Calculated properties

Crystal  Space group  Case  Theory  Remark  Formation enthalpy [eV]
La3Cu4Zn7  C2/m  neutral La-on-Cu antisite (9-fold site), 28-atom cell, from the pure elements  HSE06  doubtful: it includes the strain energy of another functional's geometry  1.64